Computed values

Task: estimate the HSE06 on r²SCAN+rVV10 geometries result for a slab model of the monoclinic ZrO2 (100) surface (P21/c, free-standing, 6 cation layers) (1×2 cell, bare) (remark: not checked against measurements; the k-mesh can miss a band edge).
Answer: E_ea relative to the bulk conduction-band edge (mean of both sides) 3.30 eV

Task: estimate the one-shot HSE06 on r²SCAN+rVV10 orbitals and geometries result for an unsupported (112) nanosheet comprising 8 cationic layers of t-HfO2 (P42/nmc) (indexed on a 3.6 × 3.6 × 5.2 Å cell, with 3 HCl taken up on each face per 36 Å² cell) (remark: not checked against measurements; it may have no barrier to the lower form; sensitive to the arrangement of H; only metastable; the k-mesh can miss a band edge).
Answer: E_ea relative to the bulk conduction-band edge (mean of both sides) 3.48 eV

Q: What does r²SCAN+rVV10 give for a Pca2_1 Hf0.5Zr0.5O2 (001) slab in vacuum (6 cation layers) (polar axis c, Hf and Zr in alternate planes, with 1 × (NH2⁻ added on the positive face and H⁺ added on the negative face) per 26 Å² cell) (remark: not checked against measurements; sensitive to the arrangement of H; the k-mesh can miss a band edge)?
A: The χ (bulk CBM, P⁺ surface) is 0.95 eV and the electron affinity (EA) based on the bulk conduction band edge, on the face with negative polarisation charge is 2.17 eV.

Q: What does one-shot HSE06 on r²SCAN+rVV10 orbitals and geometries give for an unsupported (100) thin film of brookite-phase TiO2 with 6 cation layers (indexed on a 9.2 × 5.4 × 5.1 Å cell, with 1 × (O added as a peroxide) on each face per 28 Å² cell) (remark: not checked against measurements; one-shot gaps come out too wide in this compound; the k-mesh can miss a band edge)?
A: The E_ea relative to the bulk conduction-band edge (mean of both sides) is 4.56 eV.

Task: estimate the r²SCAN+rVV10 result for a freestanding AlN thin film with (0001) orientation and 3 cation layers derived from the wurtzite structure (P63mc) (2×2 cell, with 3 × (OH⁻ added on the positive face and H⁺ added on the negative face) per 33 Å² cell) (remark: not checked against measurements; sensitive to the arrangement of H; the k-mesh can miss a band edge).
Answer: χ (bulk CBM, P⁺ surface) 0.56 eV and electron affinity (EA) based on the bulk conduction band edge, on the face with negative polarisation charge -0.28 eV